| compound | symmetry | case | theory | remark | result |
|---|---|---|---|---|---|
| indium gallium oxide (amorphous, 1 In per 5 Ga) | - | O atom (bonded to 3 Ga; 2.68 Å from the defect) at an O vacancy holding one H (charge +1; as H on metal; the missing O was bonded to 1 In and 2 Ga; nearest metals Ga at 1.6 Å, In at 2.3 Å, Ga at 2.7 Å, Ga at 2.9 Å and Ga at 3.2 Å) | LAK on r2SCAN geometries | such values missed their lab check; a learned potential made the glass; includes a lasting rearrangement of the glass | quadrupole coupling C_Q of ¹⁷O 3.81 MHz |
| gallium zinc oxide (amorphous, 1 Ga per 2 Zn) | - | Ga atom (bonded to 4 O; 2.70 Å from the defect) at interstitial H (charge -1; as H on metal; nearest metals Zn at 1.7 Å, Ga at 1.7 Å, Ga at 2.7 Å, Zn at 2.8 Å and Zn at 3.1 Å) | DFT (r2SCAN) | such values missed their lab check; a learned potential made the glass; usually not the lowest form at this charge | quadrupole coupling C_Q of ⁷¹Ga 15.4 MHz; field-gradient asymmetry η 0.62 |
| reaction SiH$_3$CH$_3$* → CH$_3$* + SiH$_3$* on Si-terminated C54-TiSi$_2$(111) precovered with 8.8 Si per nm² | - | 1.36 nm² surface supercell | r2SCAN+rVV10//rev-vdW-DF2 | the same calculation in rev-vdW-DF2 missed its lab check on clean surfaces' barriers | activation barrier from the adsorbed reactant 1.62 eV; reverse activation barrier from the separately adsorbed products 2.40 eV; energy of the transition state relative to the gas-phase reactant 1.34 eV |
| 4H-SiC(11$\bar{2}$0) with 14.9 O per nm² adsorbed onto the initially bare surface | - | reaction O(g) → O(surface), surface unit cell of 1.07 nm² | r2SCAN+rVV10 | this method missed its lab check on metals; a lower structure may exist; a rebuilt layer, which a real surface needn't reach | mean reaction energy (from zero up to this coverage) -6.81 eV |
| the gas-phase abstraction Ga(CH3)3 + CF3 → Ga(CH2)(CH3)2 + CHF3 | - | - | CCSD(T)//ωB97X-D3(BJ) | - | reaction enthalpy at 298 K -33.3 kJ/mol |
| atomic H adsorbed on Si-terminated PtSi(011) (axes b < a < c) precovered with 6.3 Cl per nm² | - | 1.58 nm² cell | r2SCAN+rVV10//rev-vdW-DF2 | the same calculation in rev-vdW-DF2 missed its lab check on clean surfaces; the surface itself rearranges | formation energy (against H2(g)) -0.10 eV; change in adsorption energy from the clean surface (positive if weaker) 0.72 eV |
| amorphous Ta2O5 with 4.7 OH per nm² | - | C atom (in C12H29N3Ta; bonded to N and 3 C) of the adsorbed product of the step O-H* + Ta(NtBu)(NEt2)3 → O-Ta(NtBu)(NEt2)2* + HNEt2, coverage 0.79 per nm² | PBEsol ΔSCF on r2SCAN+rVV10 geometries | its lab check passed, but had no case like this; one small patch, and a learned potential made the glass; the surface is metastable, as it has a lower form; the product may have lower forms | core-level C 1s binding energy (from the vacuum level of the adsorbate-free surface, calibrated to one measured line) 289.95 eV |
| ordered Ga$_{0.5}$Al$_{0.5}$Sb | P$\bar{4}$m2 | substitutional Bi on the Al site, chemically ordered alloy | hybrid DFT (HSE06) | - | zero phonon line (hole capture at charge 0) 0.59 eV; relaxation energy (hole capture at charge 0) 0.08 eV; emission peak if radiative (hole capture at charge 0) 0.51 eV; emission width at 300 K (hole capture at charge 0) 0.15 eV |
| TaC (tantalum monocarbide) | Fm$\bar{3}$m | freestanding 0.67 nm (100) film, 3-atomic-layer film with current flowing along [001] at 300 K | DFT (r2SCAN) | not checked against measurements | ballistic conductance per width 7.65 G₀/nm; ballistic conductance per cross-sectional area 0.885 ×10¹⁵ S/m²; ratio to the bulk's ballistic conductance per area 0.941; ratio to the bulk's conductivity (at the same constant relaxation time) 0.777 |
| Ru (ruthenium metal) | P6$_3$/mmc | solute element Mn at the (0001)-oriented free surface, Mn substituting for a step-edge Ru atom at the close-packed A step (square microfacet), one per 8.1 Å of step, unreconstructed vicinal (01$\bar{1}$9) surface, alternating A and B steps, mean terrace width 10.5 Å | DFT (PBEsol) | - | height above the unrelaxed step edge -0.11 Å; offset from the unrelaxed step edge towards the lower terrace -0.06 Å; shortest Mn-Ru distance 2.53 Å |
| loss of CH$_3$ from adsorbed Al(CH$_3$)$_2$Cl, giving Al(CH$_3$)Cl* and CH$_3$*, on Al-terminated Al$_3$Ta(110) already carrying 8.6 CH$_3$ per nm² | - | 1.4 nm² surface supercell | rev-vdW-DF2 | the layer has a lower arrangement that the search missed; the layer rearranges into a higher form than its reference, and a lower one may exist | Al-C distance in the transition state (breaking bond) 2.48 Å; magnitude of the transition state's imaginary frequency (rigid slab) 24 cm-1; zero-point correction to the forward barrier 0.06 eV |
| interstitial H in amorphous Ga-Zn oxide (Ga:Zn = 5:1) | - | 174-atom sample no. 2, Fermi level at the conduction band minimum, against ½H2 | hybrid DFT (HSE06) | a learned potential made the glass; not checked against measurements | formation energy at the most stable site (charge +1) -0.04 eV |
| (100)-oriented Si$_{0.5}$Ge$_{0.5}$ with every surface dimer passivated as Si–OH and Ge–H, on alternate sides of the dimer row | - | etch step (*Ge)2(*GeH)Si(OH) + H2O(g) → (*Ge)(*GeH)Si(OH)2 + *GeH (H2O breaking the Si-Ge back bond), reacting Si: initial d(Si-O) = 1.66 Å, d(Si-Ge) = 2.38, 2.39, 2.46 Å, 2.39 Å bond broken, 1.22 nm² supercell | r2SCAN+rVV10 | one random arrangement of the alloy | length of the new Si-O bond in the product 1.65 Å; length of the new Ge-H bond in the product 1.54 Å |
| the transition state for diffusion of S into the Sc-terminated ScSi(010) surface | - | axes c < a < b, 1.7 S atoms/nm², between its most stable site up to 2.15 Å deep and that 2.15 to 4.3 Å deep | rev-vdW-DF2 | a whole plane shifted sideways, so it may depend on the slab's size; the saddle leads to a state with a displaced host atom | height of S above the clean surface's top atoms -2.49 Å; distance from S to the nearest Si 2.14 Å; distance from S to the nearest Sc 2.41 Å; Bader charge of S -1.50 e |
| zinc blende gallium(III) antimonide | F$\bar{4}$3m | substitutional Cu on the Ga site, charge -2, atom: Sb with 1 Cu at 2.52 Å and 3 Ga at 2.63 Å, 2.5 Å from the defect | PBEsol ΔSCF on r2SCAN geometries | such values missed their lab check, which had only other elements; one k-point can split like atoms by about 0.3 eV; less sure, as charge may have moved towards the hole | core-level Sb 3d binding-energy shift (relative to the perfect crystal) -0.68 eV |
| H loss from Si$_2$H$_6$* to give SiH$_3$SiH$_2$* and H* on the Si-terminated (112) facet of tetragonal-phase WSi$_2$ already carrying 16.9 F adatoms per nm² | - | 1.24 nm² surface supercell | rev-vdW-DF2 | this method missed its lab check on clean surfaces' barriers; the surface itself rearranges; the layer rearranges into a lower form than its reference; the layer has a lower arrangement that the search missed; counts from the reactant's rearranged layer; the top may be too high, as its layer is in a higher form than the reactant's; may include a further rebuilding of the surface | activation barrier from the adsorbed reactant 1.59 eV; reverse activation barrier from the separately adsorbed products 1.19 eV |
| indium zinc oxide (amorphous, 1 In per 1 Zn) | - | O atom (neighbours Zn at 1.99 Å (which has 4 O), In at 2.13 Å (5 O), In at 2.14 Å (5 O), In at 2.15 Å (5 O); 2.81 Å from the defect) at an O vacancy (charge +2; the missing O was bonded to 3 In and 1 Zn; nearest metals In at 2.0 Å, Zn at 2.2 Å, In at 2.4 Å, In at 2.5 Å and In at 3.5 Å) | LAK ΔSCF on r2SCAN geometries | not checked against measurements; a learned potential made the glass; without the cell's charged background, about 0.2 eV higher per unit of positive charge | core-level O 1s binding-energy shift (relative to its element's mean in the defect-free film) 0.88 eV |
| α-aluminium oxide | - | O-Ga pair (O$_{\mathrm{i}}$–Ga$_{\mathrm{Al}}$), lowest-energy structure taken separately for each charge | hybrid DFT (HSE06) | not checked against measurements | change in formation energy at a hydrostatic volume change of -1.5% (charge -2, Fermi level at the valence band top) 337 meV; change in formation energy at a hydrostatic volume change of +1.5% (charge -2, Fermi level at the valence band top) -335 meV; change in formation energy at -2% biaxial strain in the (001) plane (charge -2, Fermi level at the valence band top) 733 meV; change in formation energy at +2% biaxial strain in the (001) plane (charge -2, Fermi level at the valence band top) -1159 meV; change in formation energy at -1% strain under uniaxial stress along [100] in the most favourable orientation (charge -2, Fermi level at the valence band top) 108 meV; change in formation energy at +1% strain under uniaxial stress along [100] in the most favourable orientation (charge -2, Fermi level at the valence band top) -222 meV |
| Mn adatom on Rh(100) | - | - | RPBE | the same calculation in r2SCAN+rVV10 missed its lab check on metal adatoms | adsorption energy from the free atom (negative if bound) -3.497 eV |
| C DB (three Si back bonds) with the DB atom replaced by B near the interface of SiO$_2$ on the (0001) and (000-1) faces of 4H-SiC | - | depth 1.0 Å in the 4H-SiC, SiO$_2$ on C-face (000$\bar{1}$), interface 2 | HISS | one site in one model; not checked against measurements | passivation reaction energy (negative if exothermic) exchanging atoms with α-rhombohedral B and graphite (Fermi level at mid-gap of 4H-SiC) 1.02 eV |
| Mg-Ta co-doped m-Hf$_{0.5}$Zr$_{0.5}$O$_2$ (P21/c), 6.25 cat% Mg and 12.5 cat% Ta | - | 0 GPa, Hf$_{13}$Zr$_{13}$Ta$_4$Mg$_2$O$_{64}$ quasirandom supercell, single configuration | DFT (r2SCAN) | - | mean static permittivity (at fixed strain) 19.5; lowest principal static permittivity (at fixed strain) 16.1; middle principal static permittivity (at fixed strain) 20.2; highest principal static permittivity (at fixed strain) 22.3 |
| bare Co(0001) | - | ordered monolayer of the thiol C6H5F9S (R-SH → RS* + ½ H2, R = 1H,1H,2H,2H-perfluorohexyl), 3.81 molecules per nm², 2 per cell | optB88-vdW on rev-vdW-DF2 geometries | not checked against measurements; uncertain by about 0.2 μB | change in the ferromagnetic slab's spin moment on coating -0.6 μB per molecule |
| gas-phase dissociation Zn(dmp)2⁺ → Zn(dmp)⁺ + dmp | - | dmp: 3-dimethylaminopropyl | ωB97M-V//ωB97X-D3(BJ) | not checked against measurements | dissociation energy at 0 K 2.46 eV |
| Ta (tantalum metal) | Im$\bar{3}$m | vacancy-trapped helium | RPBE on rescaled r2SCAN geometries | not checked against measurements | log10 of the vacancies per host atom needed to trap half of the He (100 °C) -24.1; log10 of the vacancies per host atom needed to trap half of the He (400 °C) -13.3; log10 of the vacancies per host atom needed to trap half of the He (800 °C) -8.4 |
| Cl substituting for Si at the coincidence interface of tetragonal MoSi$_2$(110) with Ru(0001) | - | 1 solute per 1.24 nm², 7:19 surface unit cell match, twist angle 4.2°, Ru strain 1.6% and 1.3% | RPBE | the same calculation in r2SCAN missed its lab check; an idealized interface, with no sites tried inside the Ru; the conductor would break within itself first | Rice-Wang change in the work of separation per solute atom (negative if embrittling) (solute on the Ru fracture surface) -3.47 eV |
| ligand exchange between [MoO$_3$(C$_6$H$_4$O$_2$)]²⁻ and C$_6$H$_6$O$_2$ in water (yielding [MoO$_2$(C$_6$H$_4$O$_2$)$_2$]²⁻ + H$_2$O) | - | ligand, in any protonation state: catecholate | ωB97M-V/SMD//B3LYP-D4 with 12 explicit outer waters | not checked against measurements, and ωB97M-V/SMD's mean absolute error on binding constants is 2.5 log units | log10 of the equilibrium constant at 25 °C 5.5; standard Gibbs energy of reaction at 25 °C -31.5 kJ/mol |
| originally bare β-Si$_3$N$_4$(10$\bar{1}$0) where 2 N were replaced by 3 O at 6.0 per nm² | - | recoil ejection of SiO from the surface, outward kick normal to the surface on all of SiO including shared ligands, 3 Si-O and 1 O-Si bonds to the surface, Si 2.42 Å below the highest atom, A = 1.32 nm², T = 0 K | r2SCAN molecular dynamics | not checked against measurements | outward kinetic energy left to the SiO once it has escaped (estimated after a recoil of 29.02 eV) 0.22 eV; outward kinetic energy left to the SiO once it has escaped (estimated after a recoil of 30.62 eV) 3.21 eV |
| amorphous form of Ga$_2$O$_3$ | - | O atom (bonded to 3 Ga; 3.42 Å from the defect) at an O vacancy holding one H (charge +1; as H on metal; the missing O was bonded to 3 Ga; nearest metals Ga at 2.0 Å, Ga at 2.0 Å, Ga at 2.2 Å, Ga at 3.1 Å and Ga at 3.3 Å) | DFT (r2SCAN) | not checked against measurements; a learned potential made the glass; without the cell's charged background, about 0.2 eV higher per unit of positive charge; with the core hole its sign may differ | initial-state O 1s binding-energy shift (relative to its element's mean in the defect-free film) 0.07 eV; initial-state O 1s binding-energy shift (relative to the same atom without the defect) 0.23 eV |
| α-cristobalite SiO2(101) with 4.9 single silanols per nm² | - | band of the Si-O stretch of OH bonded to Si (mixed with the bend of OH bonded to Si; motion of the slab's own bonds; the lower in wavenumber of 2 such; 2 modes per cell) at the reacting site after the step O-HfBr3* + H2O → O-HfBr2(OH)* + HBr (earlier: HfBr4 binds at O-H and loses Br as HBr), 1.6 nm² cell | DFT (PBEsol) | not checked against measurements; the product may have lower forms; rough, from few k-points | infrared intensity (per cell, summed over both in-plane directions) 210 km/mol |
| HfO2 | Pca21 | Mg on Hf's site next to Sc on Hf's site, in its lowest form at each charge | DFT (r2SCAN) | the pair may not be bound; its two charges lie on unlike sites or axes; not checked against measurements | transition level above valence band (-1/-3) 0.82 eV; pressure coefficient of the transition level's height above the valence band (-1/-3) 6 meV/GPa; pressure coefficient of the transition level's depth below the conduction band (-1/-3) 5 meV/GPa |
| rock salt magnesia | - | Sc-Li pair (Sc$_{\mathrm{Mg}}$–Li$_{\mathrm{Mg}}$), charge +1, spin 1/2, about Cs symmetry, nucleus: O with 6 Mg at 2.08 to 2.14 Å, 2.93 Å from the atom with the most spin, mean of 2 alike | DD-PBE0 on HSE06 geometries | HSE06, which gave the structure, may spread the hole too far | isotropic ¹⁷O hyperfine coupling a -3.07 MHz; axial ¹⁷O hyperfine coupling b (A∥ = a + 2b) -6.23 MHz; quadrupole coupling eQVzz/h of ¹⁷O -0.91 MHz; net spin on the atom (in its Voronoi cell) 0.034 electrons |
| Ge(100)-(2×1) bearing one H and one SH per dimer, with the SH groups lined up along one side of the row | - | etch step (*Ge)2(*GeH)Ge(SH) + H2O(g) → (*Ge)2(*GeH)Ge(OH) + H2S(g) (H2O replacing SH), starting bond lengths at the Ge site: S 2.26, Ge 2.45, Ge 2.46, Ge 2.50 Å, 1.28 nm² cell | transition-state theory on HSE06-D3(BJ)//r2SCAN+rVV10 | r2SCAN+rVV10 missed its lab check on barriers | log10 of the rate of crossing the barrier in s⁻¹ (from the gas at 1 Torr, per free site, 25 °C) -12.8; log10 of the rate of crossing the barrier in s⁻¹ (from the gas at 1 Torr, per free site, 250 °C) -6.5; log10 of the rate of crossing the barrier in s⁻¹ (from the gas at 1 Torr, per free site, 600 °C) -3.1; log10 of the rate constant of crossing the barrier in s⁻¹ (from the adsorbed state, 25 °C) -8.8; log10 of the rate constant of crossing the barrier in s⁻¹ (from the adsorbed state, 250 °C) 0.0; log10 of the rate constant of crossing the barrier in s⁻¹ (from the adsorbed state, 600 °C) 4.6 |